| Crystal | System | Theory | Remark | Result |
|---|---|---|---|---|
| hydroxylated α-Al2O3(1-102) slab bearing 4.1 terminal and 4.1 bridged OH per square nanometer of surface | band of the symmetric C-H stretch of CH3 bonded to Si (3 modes per cell) at the reacting site after the step O-H* + SiMe3(NMe2) → O-SiMe3* + HNMe2, cell covering 1.2 square nanometres | r2SCAN+rVV10 | such values missed their lab check in r2SCAN+rVV10; the product may have lower forms | harmonic vibrational frequency (intensity-weighted average) 2975 cm^-1; fundamental frequency in the Morse oscillator model 2843 cm^-1; harmonic freq. (deuterated, H → D) 2140 cm^-1 |
| N2O(ads) → NO(ads) + N(ads) on Ru(0001) with 1.3 nm⁻² of preadsorbed 1,5-cyclooctadiene | 1.59 nm² cell, cod: 1,5-cyclooctadiene | harmonic transition-state theory on rev-vdW-DF2 | this method missed its lab check on clean surfaces' barriers | log10(k_1/s⁻¹), forward step, T = 200 °C 11.8; log10(k_1/s⁻¹), forward step, T = 300 °C 12.0; log10(k_1/s⁻¹), forward step, T = 400 °C 12.1; log10 of the backward rate constant in site⁻¹ s⁻¹ at 300 °C and unit coverages -6.8; log10 of the probability of reaction per impinging gas molecule at 300 °C, provided the layer does not block it 0.0 |